Formula  Symmetry  System  Theory  Remark  Result  experimental value
Cs2Ca2PAs  P4mm  -  HSE06 hybrid DFT  -  calculated band gap 2.37 eV  -
Ge5MoRh4  P4/mmm  -  HSE06 hybrid DFT  -  calculated band gap 0.00 eV  -
PdIn4  I41/a  -  PET-OMat-S (machine-learned potential)  without LO-TO splitting  highest optical phonon frequency at Γ 149 cm⁻¹  -
CaZr4N5  I4/m  -  r2SCAN+rVV10  -  DOS within ~0.2 eV of EF 0.250 states/eV per atom  -
Co2AlCu  P4mm  -  DFT (PBEsol)  -  DOS within ~0.2 eV of EF 0.566 states/eV per atom; avg. Fermi velocity vF 3.341 10⁵ m/s; spin polarisation near the Fermi level -32.60 %; highest spin magnetic moment among all atomic sites 1.584 Bohr magnetons; MCA energy (positive for easy-axis anisotropy) 0.024 meV per atom; magnetocrystalline anisotropy energy density (positive for an easy axis) 0.333 MJ/m³  -
Mn2GeI6  P-31m  -  rev-vdW-DF2  -  net magnetization 1.11 μB/atom  -
Ag3AsO4  P-43n  -3% biaxial strain in the (001) plane  WC  -  DOS within ~0.4 eV of EF 0.298 states/eV per atom  -
BaTi2O5 (barium dititanate)  Pnma  +0.75% biaxial strain in the (100) plane  r2SCAN meta-GGA  -  calculated direct band gap 3.462 eV  -
MoWIr6Ge8  R3  -  MACE-MPA-0 (machine-learned potential)  -  polycrystalline shear modulus in the Voigt-Reuss-Hill approximation 34.93 GPa; Hill-averaged Young's modulus 88.96 GPa; single-crystal elastic constant C11 112.5 GPa; single-crystal elastic constant C12 29.16 GPa; single-crystal elastic constant C13 36.13 GPa; single-crystal elastic constant C33 175.6 GPa  -
In2Al3PAs4  Imm2  +1% biaxial strain in the (001) plane  GW (G₀W₀@HSE06)  -  calculated direct band gap 2.079 eV  -
CoI3  C2/m  -  RS-DDH  -  calculated direct band gap 1.438 eV  -
In7PAs6  R3m  -  HSE03  -  calculated band gap 0.33 eV  -
C6H4F8N2O6  P-1  -  vdW-DF3-opt2  doubtful  electron effective mass m* 8.79 m0  -
zinc-blende mercury selenide  -  -  MACE-MPA-0+D3(BJ) (machine-learned potential)  -  formation energy from the elements -0.19 eV atom⁻¹  formation enthalpy = -57.011 kJ/mol (α, 298 K)
NbCo2  P63/mmc  -1.5% uniaxial strain along [0001]  DFT (PBEsol)  -  calculated band gap 0.00 eV  unstrained NbCo2 (MgCu2 type, Fd-3m): band gap = 0 eV (a metal, no gap)
Ir7Sn  Fm-3m  on the lattice of Pt7Sn  OFR2  -  DOS within ~0.2 eV of EF 0.891 states/eV per atom  -